DFT-HSE06 predicts that an O vacancy near the interface of amorphous Al2O3 on amorphous SiO2 (2.6 Å into the amorphous Al2O3 from interface 1) (remark: one site in one model; one charge is only metastable; the glass itself may hold the carrier; this method missed its lab check) has a transition level above valence band of amorphous Al2O3 (0/-1) of 5.98 eV and a transition level above valence band of amorphous Al2O3 (0/-2) of 5.45 eV.
DFT-HSE06 predicts that indium vacancy near the Al₂O₃/In₀.₅Ga₀.₅As(110) interface (d = 7.0 Å from interface 2 into In₀.₅Ga₀.₅As, bottom (110) face of In₀.₅Ga₀.₅As facing Al₂O₃, 4-fold As coordination) (remark: one site in one model; a metastable level; this method missed its lab check) has a transition level above valence band of amorphous Al2O3 (-1/-2) of 3.76 eV and a transition level below conduction band of amorphous Al2O3 (-1/-2) of 1.68 eV.